compound; space group; case; functional; remark; result
HfZr2Ru3; P4/mmm; -1.5% uniaxial strain along [001]; MACE-MPA-0 (machine-learned potential); -; min. optical phonon freq. at Γ (imag. as negative) 73.03 1/cm
SrPd2Al3; P6/mmm; -; HSE06; -; min. optical phonon freq. at Γ (imag. as negative) 94.37 1/cm
TcRbF₆; Fm3̄m; -; AM05; -; min. optical phonon freq. at Γ (imag. as negative) -35.53 1/cm
TaPd2Ni; P4/mmm; -3.6% biaxial strain in the (001) plane; EAM (force field); doubtful: it relaxed to a cell whose proportions differ from the given one's by over 8%; min. optical phonon freq. at Γ (imag. as negative) 76.60 1/cm
VAg₃Se₄; P4̄3m; -; r2SCAN; -; min. optical phonon freq. at Γ (imag. as negative) 32.76 1/cm
RhFeBaP₂; I4̄m2; +1% strain along [001], no Poisson relaxation; r2SCAN; -; min. optical phonon freq. at Γ (imag. as negative) 83.04 1/cm
Bi₂SnGa₄Se; I4̄2m; -; PBEsol; -; min. optical phonon freq. at Γ (imag. as negative) 36.94 1/cm
Al₃Fe₄; I4/mmm; +4.5% strain along [001], no Poisson relaxation; MEAM (force field); -; min. optical phonon freq. at Γ (imag. as negative) 95.69 1/cm
Bi₄Te₄SeS; P2/m; -; rVV10; -; min. optical phonon freq. at Γ (imag. as negative) 35.18 1/cm
PtLaAs; I4₁md; +1.5% isotropic strain within the (110) plane; SevenNet-0 (machine-learned potential); -; min. optical phonon freq. at Γ (imag. as negative) 42.77 1/cm
CuSbN₂; I4̄2d; -; GAM; -; min. optical phonon freq. at Γ (imag. as negative) 73.01 1/cm
TlHgAs₃O₆; R3; -; HSE06; -; min. optical phonon freq. at Γ (imag. as negative) 41.49 1/cm
chalcopyrite MgSiAs₂; -; +3% isotropic strain within the (001) plane; LDA; -; min. optical phonon freq. at Γ (imag. as negative) 76.06 1/cm
AlZn₂AuTe₄; I4̄2m; fixed AgZn₂AlTe₄ cell; r2SCAN; -; min. optical phonon freq. at Γ (imag. as negative) 33.58 1/cm
HfZrW2Ge2; I4mm; on the lattice of HfZrV2Ge2; r2SCAN; -; min. optical phonon freq. at Γ (imag. as negative) 106.5 1/cm
BaHfSb2; R-3m; -; r2SCAN; -; min. optical phonon freq. at Γ (imag. as negative) 76.17 1/cm
In3AlBi4; Pm; -; PBEsol; -; min. optical phonon freq. at Γ (imag. as negative) 15.14 1/cm
AuIr₂ScB₂; Cmmm; -; HSE06; -; min. optical phonon freq. at Γ (imag. as negative) -54.04 1/cm
Li₂PtSc; P4/mmm; at 10 GPa; HSE06; -; min. optical phonon freq. at Γ (imag. as negative) 103.5 1/cm
ZrLiNaSe₃; C2/m; -; r2SCAN; -; min. optical phonon freq. at Γ (imag. as negative) 65.73 1/cm
AuAg₂Pd₆Mg₃; C2/m; +1.6% isotropic strain within the (001) plane; SevenNet-l3i5 (machine-learned potential); -; min. optical phonon freq. at Γ (imag. as negative) 57.71 1/cm
L21 TiCo₂Mn; -; fixed MnCo₂Sn cell; PBEsol; -; min. optical phonon freq. at Γ (imag. as negative) 191.6 1/cm
4Hb-TaS₂; -; -; rVV10; -; min. optical phonon freq. at Γ (imag. as negative) 18.70 1/cm
NiSi; Pmmn; -; PBEsol; -; min. optical phonon freq. at Γ (imag. as negative) 181.7 1/cm
Ti2Au; I4/mmm; -; PET-OMat-S (machine-learned potential); -; min. optical phonon freq. at Γ (imag. as negative) 118.8 1/cm
AlW₂C; P6₃/mmc; -1.5% isotropic strain within the (101̄0) plane; PBEsol; -; min. optical phonon freq. at Γ (imag. as negative) 59.13 1/cm
In₃B₃As₄Sb₂; P3m1; -; PET-OMat-S (machine-learned potential); -; min. optical phonon freq. at Γ (imag. as negative) 27.31 1/cm
ZrCo2As2; I4/mmm; -; PBEsol; -; min. optical phonon freq. at Γ (imag. as negative) 122.0 1/cm
AlGa₃As₃P; R3m; -; r2SCAN; -; "min. optical phonon freq. at Γ (imag. as negative) 56.39 1/cm; directionally averaged lattice thermal conductivity κL at 300 K 33.14 W/mK; κL (⊥ c, 300 K) 37.97 W/mK; directionally averaged lattice thermal conductivity at 300 K without isotope scattering 33.87 W/mK"
CdAs₂; I4₁22; uniaxial strain ∥ [110]: -0.75%; LDA; -; min. optical phonon freq. at Γ (imag. as negative) 48.77 1/cm
AuPtBa₂; Amm2; at 6 GPa; r2SCAN; -; min. optical phonon freq. at Γ (imag. as negative) 55.55 1/cm
Ta2FeCoNi4; Cmmm; -; PET-OMat-S (machine-learned potential); -; min. optical phonon freq. at Γ (imag. as negative) 84.50 1/cm